In experiments on SiO2 (P3221), a = 4.914, c = 5.405 Å (α-quartz) and the density is 2.65 g/cm³ (β-quartz (low-temperature form, trigonal), 293 K). PBEsol gives α-quartz SiO$_2$ an a of 4.958 angstrom, a unit cell dimension c of 5.452 angstrom, a D$_{calc}$ of 2.579 g/cc, a ⟨d$_{NN}$⟩ of 1.621 angstrom, a shortest O–neighbor distance in the first coordination shell of 1.621 angstrom and a largest O–ligand distance in the first coordination shell of 1.625 angstrom.
PET-OMAD-S (machine-learned potential) gives trigonal InGa$_4$AlN$_6$ (P3m1) a formation energy per atom of -0.61 eV atom⁻¹.
rVV10 predicts that orthorhombic PbS (Pnma) (cell parameters taken from SnS) has a highest Γ-point phonon frequency of the simulation cell of 256.9 cm⁻¹.
Experimentally, unstrained K2TiF6 (P-3m1) has a refractive index of 1.475 (at 589 nm). PBEsol predicts that trigonal K$_2$TiF$_6$ (P-3m1) (+3% shear, axes [11-20] and [1-100]) has a lowest ω$_{opt}$(Γ) (< 0 if imaginary) of 36.77 cm⁻¹, an average ε$_∞$ of 2.331 and a n$_∞$ (orientational average) of 1.527.